DFT results

Task: estimate the DFT (PBEsol) result for the band of the bend of GeH bonded to three Ge (the higher in wavenumber of 2 such; one mode per cell) at the reacting site after the step GeH3* → GeH* + H2(g) (at two bonded surface atoms (Ge-GeH3 and Ge-H)) on Ge(110) slab with H atoms on the remaining surface sites (1.4 nm² surface cell) (remark: not checked against measurements; the product may have lower forms).
Answer: infrared intensity I_⊥ (per cell, field perpendicular to the surface plane) 0.1 km/mol

Q: What does HSE06 on r2SCAN geometries give for an O atom (bonded to 3 Ga; 2.60 Å from the defect) at an O vacancy holding one H (charge +1; as H on metal; the missing O was bonded to 3 Ga; nearest metals Ga at 1.7 Å, Ga at 2.0 Å, Ga at 2.0 Å, Ga at 2.9 Å and Ga at 3.1 Å) in amorphous Ga2O3 (remark: such values missed their lab check; a learned potential made the glass)?
A: The ¹⁷O NMR quadrupolar coupling parameter C_Q is 6.13 MHz.

Task: estimate the LC-ωPBE-D3(BJ)/SMD//B3LYP-D4 with no outer waters and a literature proton hydration energy result for the acid dissociation [NiF2(H2O)4] ⇌ [NiF2(OH)(H2O)3]⁻ + H⁺ in water (remark: the same calculation in ωB97M-V/SMD missed its lab check; the method's mean absolute error on like measurements is 4.1 log units).
Answer: acid dissociation constant (pKa) at 25 °C 16.7

Task: estimate the optB88-vdW//rev-vdW-DF2 result for a single Mo adatom on Mo(321) with F preadsorbed at 5.4 × 10¹⁴ atoms/cm² (supercell area of 1.11 nm²) (remark: the same calculation in rev-vdW-DF2 missed its lab check on clean surfaces).
Answer: formation energy with solid elemental Mo as reference 0.95 eV and coverage-induced change in adsorption energy from the clean surface (positive if weaker) 0.46 eV

Task: estimate the r2SCAN+rVV10 result for a Hf atom (in C5H6HfO; bonded to O and 5 C, and to 3 O of the surface) of the adsorbed product of the step (O)2Hf(C5H5)(NMe2)* + H2O → (O)2Hf(C5H5)(OH)* + HNMe2 (earlier: HfCp(NMe2)3 binds at O-H and loses NMe2 as HNMe2, then the grafted group loses NMe2 as HNMe2 to another O-H) on hydroxylated monoclinic HfO2(-111), with 2.3 terminal OH and 2.3 bridging OH per nm² (coverage 0.76 per nm²) (remark: the product may have lower forms).
Answer: Hf-O bond distance 2.14 Å, shortest Hf–C bond 2.49 Å, distance from Hf to its farthest bonded C neighbor 2.54 Å, d_min(Hf_ads–O_surf) 1.93 Å, distance from Hf to the farthest surface O atom bonded to it 2.22 Å and height h above the top non-H atom of the adsorbate-free slab 0.5 Å

Task: estimate the PBE0-D3(BJ) on r2SCAN+rVV10 geometries result for one N2 molecule in a-Si4O5N2 (most stable location in one simulation box, center-to-nearest-atom distance in undisturbed glass: 3.17 Å, shortest contact: N···O 3.05 Å) (remark: not checked against measurements; a learned potential made the glass).
Answer: binding energy of the dissolved species in the host (free gas as zero, negative if bound) -0.29 eV

Q: What does PBE0-D3(BJ)/SMD//B3LYP-D4 with no outer waters give for the aqueous half-reaction [RuO2F2(OH)]⁻ + H2O + 2 H⁺ + 2 e⁻ ⇌ [RuF2(OH)3(H2O)]⁻ (remark: the same calculation in ωB97M-V/SMD missed its lab check; the method's mean absolute error on like measurements is 0.38 V)?
A: The E°_red (vs. SHE) is 1.01 V.

Task: estimate the HSE06 on r2SCAN+rVV10 geometries result for an unsupported 8-cation-layer (101) slab cleaved from ferroelectric o-Hf0.5Zr0.5O2 (Pca21) (polar c axis, alternating Hf/Zr planes, 2 × (F⁻ added to the positive face, O → F on the negative face) per 37 Å² surface cell) (remark: this method missed its lab check; it may have no barrier to the lower form; only metastable; the k-mesh can miss a band edge).
Answer: IE from the bulk valence band edge (P⁺ face) 6.78 eV and depth of the bulk valence band maximum below the vacuum level of the negative polar face 7.99 eV

Q: What does transition-state theory with Eckart tunneling on ωB97M-V//ωB97X-D3(BJ) give for the gas-phase protolysis Ir(EtCp)(chd) + N2H4 → Ir(NH2NH)(chd) + EtCpH (EtCpH: 1-ethylcyclopentadiene, chd: 1,3-cyclohexadiene) (remark: this method missed its lab check on rates)?
A: The log10 of the ratio of reaction rate to collision rate at 100 °C in the high-pressure limit is -28.4, the log10 of the ratio of reaction rate to collision rate at 200 °C in the high-pressure limit is -23.5, the log10 of the ratio of reaction rate to collision rate at 300 °C in the high-pressure limit is -20.3 and the log10 of the ratio of reaction rate to collision rate at 400 °C in the high-pressure limit is -18.0.

Q: What does PBEsol on r2SCAN geometries give for the γ-line for a rigid shift of 1/2[11-1] on the (112) plane of Ta (Im-3m, No. 229) (remark: not checked against measurements)?
A: The unstable SFE with out-of-plane relaxation only is 889 mJ/m².

Task: estimate the DFT (PBEsol) result for Cu(Au) in Au (remark: this method missed its lab check).
Answer: ΔE_f at a hydrostatic volume change ΔV/V_0 = -1.5% -81 meV, ΔE_f at a hydrostatic volume change ΔV/V_0 = +1.5% 75 meV, strain-induced change in formation energy, (111) biaxial strain of -2% -82 meV, strain-induced change in formation energy, (111) biaxial strain of +2% 49 meV, formation energy change ΔE_form (uniaxial stress ∥ [100], -1% strain) -4 meV and formation energy change ΔE_form (uniaxial stress ∥ [100], +1% strain) 3 meV

Task: estimate the PBE0-D3(BJ) result for gaseous NiCl2(PH3) (remark: a ground state's spin is unsure).
Answer: R(Ni-Cl), central atom-ligand 2.120 Å, R(Ni-P), central atom-ligand 2.315 Å, intrinsic atomic orbital (IAO) charge of the central Ni atom 1.06 e and q_Bader(Ni), central atom 0.96 e

Task: estimate the r2SCAN+rVV10 result for Y-substituted wurtzite Al0.67Sc0.33N (2.08% cation-site substitution) (zero stress, one Al31Sc16YN48 special quasirandom structure (SQS)).
Answer: ε_⊥(0) relative to c at fixed strain 9.58 and clamped static relative permittivity along the c axis 13.12

Task: estimate the r2SCAN meta-GGA result for H_i in the Mo(110)-electrode/amorphous Al2O3/Mo(110)-electrode stack with 6.2 nm⁻² of excess O (within the electrode, d = 3.3 Å from interface 1, 8.9×10¹³ cm^-2) (remark: one site in one model; not checked against measurements).
Answer: formation energy with E_F at the electrode Fermi level, relative to H2 molecules 0.42 eV

Q: What does PBE0-D3(BJ)/SMD//B3LYP-D4 give for the cleavage of the Si–C bond in Si(OH)3-CH2CH2SiH3 (model cluster for SiC or SiCO) by aqueous OH⁻ (3 additional explicit water molecules, 1 M etchant, associative mechanism) (remark: this method missed its lab check)?
A: The ΔG of the reactant complex vs. separated reactants (25 °C) is -14.7 kJ mol⁻¹, the Gibbs free energy change at 25 °C from the separated reactants to transition state 1 (Si-O bond-forming step) is 58.6 kJ mol⁻¹, the G_rel of the intermediate (adduct, 25 °C, separated reactants as reference) is 37.0 kJ mol⁻¹, the Gibbs free energy of TS2 (Si–C bond cleavage with H transfer) relative to the separated reactants at 25 °C is 131.7 kJ mol⁻¹ and the Gibbs energy ΔG of the post-reactive complex relative to the reactants at infinite separation (25 °C) is -98.3 kJ mol⁻¹.

Task: estimate the RPBE//rev-vdW-DF2 result for Ir(acac)3 on Ir(111) precovered with 23.6 × 10¹⁴ B atoms/cm² (1.61 nm² cell, acac: acetylacetonate) (remark: the same calculation in rev-vdW-DF2 missed its lab check on clean surfaces; the search may have missed a lower arrangement of the layer).
Answer: ΔE_ads (negative for stable adsorption) 0.04 eV and coverage-induced change in adsorption energy from the clean surface (positive if weaker) -1.49 eV

Task: estimate the LDA + Kubo-Greenwood on PBEsol geometries result for random substitution of ruthenium by aluminum in Ru (P6_3/mmc, No. 194) (N_defects/N_sites = 3.1/100, static ions, directional average) (remark: not checked against measurements).
Answer: residual (zero-temperature) resistivity 19.8 uOhm cm and ratio of residual resistivity ρ_0 to defect content 6.3 μΩ cm per % of sites

Q: What does r2SCAN meta-GGA give for Al1 Ni1 (Pm-3m, No. 221) (under (123)[11-1] shear, all other stress components relaxed)?
A: The length of the most stretched Ni–Ni bond at 0% shear strain is 2.860 Å, the length of the most stretched Ni–Ni bond at 1.4% shear strain is 2.877 Å, the length of the most stretched Ni–Ni bond at 3.5% shear strain is 2.905 Å, the length of the most stretched Ni–Ni bond at 7% shear strain is 2.963 Å, the length of the most stretched Ni–Ni bond at 10.5% shear strain is 3.030 Å and the length of the most stretched Ni–Ni bond at 14% shear strain is 3.110 Å.

Q: What does r2SCAN ΔSCF give for an In atom (neighbours O at 2.10, 2.21, 2.25 and 2.32 Å; H at 1.75 Å; nearest metal Ga at 3.06 Å; 1.75 Å from the defect) at interstitial H (charge -1; as H on metal; nearest metals In at 1.7 Å, In at 2.1 Å, Zn at 2.9 Å, Ga at 3.0 Å and In at 3.1 Å) in non-crystalline In–Ga–Zn oxide with [In]:[Ga]:[Zn] = 4:2:3 (remark: not checked against measurements; a learned potential made the glass; usually not the lowest form at this charge; without the cell's charged background, about 0.2 eV higher per unit of positive charge)?
A: The ΔE_B(In 3d) with respect to the pristine-film In average is -0.06 eV.

Q: What does r2SCAN on HSE06 geometries give for the Va(N)–C(N) center in Al1 N1 (charge -1, spin 1/2, about Cs symmetry, nucleus: N with 4 Al at 1.86 to 1.91 Å, 1.9 Å from the atom with the most spin, mean of 2 alike) (remark: the sign means little, as η is near 1)?
A: The quadrupolar coupling constant C_Q for nitrogen-14 is 0.27 MHz.

Task: estimate the RPBE//rev-vdW-DF2 result for *Mo(OH)Cl4 → *MoCl4 + *OH on the Si-terminated (110) facet of Mo3Si (remark: this method puts whole depositions too far uphill).
Answer: ΔE of reaction with adsorbates at infinite separation -0.16 eV

Task: estimate the r2SCAN on r2SCAN+rVV10 geometries result for Sc in place of Ga paired with a vacancy of N at the 180° domain wall on (10-10) in wurtzite GaN (the zigzag inversion boundary IDB*, charge +1, defect at (0.333, 0.667, 0) and (-0.333, 0.333, 0) of the non-polar parent's cell, one defect per 99 Å² of wall) (remark: not checked against measurements; uncorrected for its images' field, which can attract the wall).
Answer: trapping energy of the defect at the domain wall, positive if attractive 0.395 eV and defect energy offset between the two domains, magnitude 0.000 eV

Task: estimate the r2SCAN meta-GGA result for a Zn atom (bonded to 5 O; 3.67 Å from the defect) at interstitial H (charge +1; as a hydroxyl; nearest metals In at 2.6 Å, In at 2.6 Å, Zn at 2.8 Å, Ga at 3.0 Å and Ga at 3.0 Å) in amorphous InGaZnO4 of low density (5.53 g/cm³) (remark: not checked against measurements; a learned potential made the glass; without the cell's charged background, about 0.2 eV higher per unit of positive charge; with the core hole its sign may differ).
Answer: initial-state contribution to the Zn 1s binding energy shift from the average over Zn atoms in the defect-free film 0.06 eV and initial-state Zn 1s core-level binding energy shift relative to the same atom in the defect-free structure 0.05 eV

Task: estimate the transition-state theory on r2SCAN+rVV10 result for the reaction MoO2Cl2 → MoO2Cl* + Cl* at a full inhibitor layer of acetic acid (bound by AcOH + OH* → C2H3O2* + H2O; 5.7 per nm²) on (0001) surface of wurtzite CoO bearing 5.7 bridging OH groups per square nanometre, representing cobalt native oxide (in-plane cell area 1.40 nm², pressure of the gas 10 Pa) (remark: not checked against measurements; from a constrained structure, not a true saddle; its electronic state is in doubt; with estimated vibrations).
Answer: log10 of the attempt frequency for reaction from the adsorbed state in s⁻¹ at 400 °C 11.9 and log10[k(400 °C)/s⁻¹] for the adsorbed precursor state reacting 5.6